Calculated properties

Ba4TiIr2O10 [Cmc21] by r²SCAN shifted to the HSE06 gap → refractive index along the a axis at 589 nm 2.02, b-axis refractive index at 589 nm 2.33, refractive index nc at 589 nm 2.31
Fr4VS4 [P42/nmc] by r²SCAN+rVV10 shifted to the HSE06 gap → no(589 nm) 2.01, refractive index nc at 589 nm 1.84
Cs2RuBr2F4 [Fmmm] by r²SCAN+rVV10 → Weiss constant θ -13 K
MgCr3O9 [Cc] by r²SCAN+U → elastic stiffness C44 16.9 GPa, elastic stiffness C55 23.4 GPa, elastic stiffness C66 27.6 GPa, elastic stiffness C15 -6.0 GPa, elastic stiffness C25 -1.0 GPa, elastic stiffness C35 -0.1 GPa
Ga5P3Se3 [Pmm2] by r²SCAN → hole effective mass along the a axis 0.30 m_0, m*h,∥c 1.8 m_0
AgCrF6 [P-1] by r²SCAN+U+rVV10 → site-resolved magnetic moment (Ag) -0.57 Bohr magnetons, site-resolved magnetic moment (Cr) 1.58 Bohr magnetons
CsMoO2(PO4) [Fddd] by r²SCAN shifted to the HSE06 gap → long-wavelength limit of the optical refractive index n∞ 1.84, ε∞ 3.40, real part of the complex refractive index at 589 nm 1.89, double refraction at long wavelengths 0.078, birefringence value (Δn) at λ = 589 nm 0.088, Abbe number 27
Cu5Al2 [Cccm] by r²SCAN → average Bader charge of Cu -0.62 e, average Bader charge of Al 1.55 e
RhAg4Zn5 [P4/mmm] by r²SCAN → ρ × λ (worst axis) 14.0 ×10⁻¹⁶ Ω m²
Sc6ZnP2 [P-62m] by r²SCAN → ε′(633 nm) -2.0, imaginary permittivity ε″ at 633 nm 17
Tl3Cu2CdF9 [P-3m1] by HSE06 → size of the largest magnetic moment inside any copper atomic sphere 0.86 Bohr magnetons
Sr2CuTaO6 [C2/m] by r²SCAN → inverse volume compressibility 93.8 GPa